Computed values

crystal, case, method, remark, result
gas-phase dissociative electron attachment e⁻ + Zr(NH2)3(NMe2) → Zr(NH2)2(NMe2)⁻ + NH2, -, ωB97M-V//ωB97X-D3(BJ), not checked against measurements, thermodynamic threshold energy at 0 K 4.16 eV
SiH adsorbed on Ni(111), -, rev-vdW-DF2, -, "shortest Si-Ni distance (adsorbate Si, surface Ni) 2.19 Å; adsorbate Si–H bond length 1.50 Å"
monoclinic Ga₂O₃, "Cr replacing Ga (Cr(Ga)), charge 0, spin 3/2, on the Ga site with 6 O at a mean 2.00 Å, about Cs symmetry, nucleus: Cr with 6 O at 1.96 to 2.04 Å, part of the defect and with the most spin", HSE06, "not checked against measurements; the sign means little, as η is near 1", eQV_zz/h at the ⁵³Cr nucleus 4.53 MHz; EFG asymmetry (Vxx − Vyy)/Vzz 1
surface reaction SiH₂F₂_ads → SiH₂F_ads + F_ads on single-crystal Mo(111), -, r2SCAN+rVV10//rev-vdW-DF2, the same calculation in rev-vdW-DF2 missed its lab check; it probably has a faster way to split, activation energy from the adsorbed reactant 0.21 eV; transition-state energy relative to the gas-phase reactant -1.53 eV
organosilicate glass (SiCOH) with one methyl group to three Si (modelled as Si30C10O55H30), "one Kr atom, at one cell's bottleneck, centred 1.23 Å from the nearest atom of the undisturbed glass, closest contact Kr to H 2.73 Å", r2SCAN on r2SCAN+rVV10 geometries, not checked against measurements; the glass is a bond-switching model, Ea for permeation (highest transition state on the easiest route through the glass vs. the free gas) 0.98 eV; Ea for diffusion (highest transition state on the easiest route through the glass vs. the most stable site) 1.07 eV
the reaction C2H4* → CH2CH* + H* on Ru/Si-terminated CsCl-type RuSi(110), -, harmonic transition-state theory on r2SCAN+rVV10//rev-vdW-DF2, the same calculation in rev-vdW-DF2 missed its lab check on barriers, "log10(kf/s⁻¹) at 200 °C 3.8; log10(kf/s⁻¹) at 300 °C 5.3; log10(kf/s⁻¹) at 400 °C 6.4; log10(k_rev/s⁻¹) at 300 °C, per site at unit coverages 6.5; log10 of the reaction probability per gas-surface collision at 300 °C -2.1"
NH₃ on the clean rutile SnO₂(110) surface, "molecular adsorption, coverage 0.78 nm⁻²", RPA+rSE@PBEsol//r2SCAN+rVV10, depends on the slab's thickness, adsorption energy E_ads (negative = exothermic) -1.76 eV
"t-Hf₀.₅Zr₀.₅O₂ (100) slab in vacuum (P42/nmc, 8 cation layers)", "indices based on a 3.6 × 3.6 × 5.2 Å unit cell, alternating Hf/Zr layers, 3 NH substituted for O per 37 Å² on each side", r2SCAN+rVV10, not checked against measurements; it may have no barrier to the lower form; only metastable, "surface energy γ (mean of both faces, relative to the crystal and free NH3 and H2O at 0 K) 3.04 J/m²; formation energy relative to bulk monoclinic P21/c and gas-phase NH₃ and H₂O at 0 K 975.0 meV per cation; ΔE above the lowest-energy configuration found for the same film 31 meV per cation"